Compound & Functional & Remark & E$_m$ of the substitutional Ni–Al vacancy pair along [1$\bar{1}$0] [eV] & E$_m$ of the substitutional Ni–Al vacancy pair along [11$\bar{1}$] [eV] & Ni interstitial(cy) migration barrier along [1$\bar{1}$0] [eV] \\
\hline
Ni diffusion along the fcc Al Σ3[1$\bar{1}$0](112) STGB & PBEsol & the same calculation in r2SCAN missed its lab check & 1.04 & 1.32 & 0.73 \\